Simulation summary

## Q³ α-cristobalite SiO₂(101) surface (4.9 SiOH nm⁻²), band of the bend of OH bonded to Si (mixed with the Si-O stretch of OH bonded to Si; the lower in wavenumber of 2 such; 2 modes per cell) at the reacting site after the step Hf-O-H* + AlMe3 → Hf-O-AlMe2* + CH4 (earlier: HfCl4 binds at O-H and loses Cl as HCl, then H2O replaces the grafted group's Cl with OH, releasing HCl (three times)), supercell cross-section 1.6 nm²
r2SCAN+rVV10 results
remark: such values missed their lab check in r2SCAN+rVV10; the product may have lower forms
position of the band's lowest-lying mode in the harmonic approximation: 876 cm⁻¹
highest harmonic frequency in the band: 908 cm⁻¹
harmonic vibrational wavenumber for light polarised along the surface normal: 891 cm⁻¹
harmonic IR band position for light polarized parallel to the surface: 897 cm⁻¹

## grain-boundary Sb in bcc Mo, S3 (112)[11̄0] symmetric tilt boundary, 1 solute atom per 0.73 nm²
RPBE results
remark: only its sign in r2SCAN was checked against measurements
Δ(2γ_int) per solute atom in the Rice-Wang model, solute at its most stable site on either fracture surface (negative = embrittling): -2.77 eV

## orthorhombic HfO₂ (Pca2₁, #29), substitutional magnesium on the hafnium site (Mg_Hf), charge -1, spin 1/2, about C1 symmetry, nucleus: Mg with 6 O at 2.10 to 2.22 Å, part of the defect, 2.11 Å from the atom with the most spin
r2SCAN on HSE06 geometries results
remark: this charge is never the stable one; the electron may be partly the host's own
²⁵Mg NQCC: 5.13 MHz
Voronoi spin population of the atom: -0.005 electrons

## As vacancy with added F near the interface of Al₂O₃ on cation-terminated In₀.₅Ga₀.₅As(001), 2.0 Å inside In₀.₅Ga₀.₅As from interface 1, the cation-terminated top In₀.₅Ga₀.₅As (001) surface capped by Al₂O₃
HSE06 results
remark: one site in one model
M_tot (spin) for charge state +2: 0.00 Bohr magnetons
d(F–Ga), shortest bond of the F atom, q = +2: 1.923 Å
IAO charge of the F atom, charge state +2: -0.53 e

## SiH₂Cl₂(ads) → SiH₂Cl(ads) + Cl(ads) on TiSi₂(111) (C54 phase, Si termination, F precoverage 15.4 nm⁻²), cell cross-section 1.36 nm^2
optB88-vdW//rev-vdW-DF2 results
remark: the same calculation in rev-vdW-DF2 missed its lab check on clean surfaces' barriers; the surface itself rearranges; the layer rearranges into a lower form than its reference; the layer has a lower arrangement that the search missed; counts from the reactant's rearranged layer; may include a further rebuilding of the surface
energy barrier for the surface reaction from the adsorbed initial state: 1.66 eV

## ZnBr₂ (CdI₂ type) on SnS₂ as a parallel bilayer in the eclipsed AbC AbC stacking, stacking notation starts at the bottom, capitals mark anions, common in-plane lattice imposed on the layers
LDA results
remark: not checked against measurements
interlayer gap Δz between the interfacial atomic planes: 2.997 Å
potential step ΔV (upper minus lower vacuum): 167.4 mV
rigid-layer shear mode frequency: 17.4 cm⁻¹
interlayer breathing frequency ωLB in the rigid-layer model: 30.8 cm⁻¹

## La-doped m-Hf₀.₂₅Zr₀.₇₅O₂ (P21/c), 12.5 cat% La, with 3.12% compensating O vacancies, zero stress, one Zr₂₁Hf₇La₄O₆₂ special quasirandom structure (SQS)
r2SCAN+rVV10 results
average Born effective charge of La: 4.29 e
average Born effective charge of Zr: 5.21 e
average Born effective charge of Hf: 5.20 e
average Born effective charge of O: -2.63 e

## Co(0001) clean surface, reaction NMe2* → MeN=CH2* + H* (ligand's decomposition on a metal; following HNMe2 → NMe2* + H), periodic surface cell, 0.84 nm²
r2SCAN+rVV10 results
ZPE contribution to the activation energy: -0.15 eV
zero-point vibrational contribution to the energy of reaction: -0.13 eV

## cubic TaN (Fm3̄m, #225), isolated [110] wire in vacuum, 0.78 nm in diameter,, modeled as a periodic Ta₇N₇ cell of 14 atoms
RPBE on rescaled r2SCAN geometries results
max. site magnetic moment: 0.38 Bohr magnetons
algebraically smallest magnetic moment on any atom (largest moment defined as positive): -0.01 Bohr magnetons
net magnetic moment per 14-atom cell (sum of atomic moments): 0.65 Bohr magnetons

## diamond cubic Si (Fd-3m), In on Si's site next to interstitial Cr, charge +1, spin 2, about Cs symmetry, nucleus: Si with 4 Si at 2.33 to 2.36 Å, 4.89 Å from the atom with the most spin
PBEsol on HSE06 geometries results
remark: the isotropic part lacks core polarization
A_iso(²⁹Si): -8.10 MHz
silicon-29 dipolar hyperfine coupling constant (A∥ − A_iso)/2: -0.96 MHz

## β-Si₃N₄(0001) (NH₂: 6.0 nm⁻², NH: 6.0 nm⁻²), band of the wag of NH2 bonded to Hf and Si (mixed with the twist of NH2 bonded to Hf and Si; the highest in wavenumber of 3 such; one mode per cell) at the reacting site before the step N-HfCl3* + N2H4 → N-HfCl2(NHNH2)* + HCl (earlier: HfCl4 binds at N-H and loses Cl as HCl), supercell cross-section 1.5 nm²
r2SCAN+rVV10 results
remark: such values missed their lab check in r2SCAN+rVV10
harmonic vibrational wavenumber ν̃: 950 cm⁻¹

## H2 adsorbed on Ru(10-15) precovered with 1.2 cymene per nm², 1.69 nm² cell, cymene: p-cymene
optB88-vdW//rev-vdW-DF2 results
remark: the same calculation in rev-vdW-DF2 missed its lab check on clean surfaces; an adsorbed state may be short-lived; it may split as it lands
adsorption energy ΔE_ads (exothermic negative): -0.65 eV

## wurtzite AlN (P63mc), Zn on Al's site next to Zn on Al's site, charge 0, spin 1, about Cs symmetry
HSE06 results
remark: sensitive to the k-mesh
total spin population on the Al atoms: 0.01 electrons
total spin population on the N atoms: 1.89 electrons
total spin population on the Zn atoms: 0.10 electrons

## atomic H adsorbed on Si-terminated Mo3Si(110) precovered with 4.4 Cl per nm², 1.35 nm² cell
rev-vdW-DF2 results
shortest adsorbate-to-substrate H–Mo bond distance: 1.73 Å

## AlH(CH₃)₂Cl(ads) → AlH(CH₃)₂(ads) + Cl(ads) on Al/Cu-terminated θ-CuAl₂(101)
harmonic transition-state theory on RPBE//rev-vdW-DF2 results
log10(k_rev/s⁻¹) at 300 °C, per site at unit coverages: 10.0

## gas-phase reaction of Pt(CH₃)₂(CO)₂ with SiH₂Cl₂ giving the oxidative-addition product PtH(SiHCl₂)(CH₃)₂(CO)₂
PW6B95-D3(BJ)//ωB97X-D3(BJ) results
remark: the same calculation in ωB97M-V missed its lab check on transition metals' reaction enthalpies
ΔH of reaction at 298 K: 21.1 kJ/mol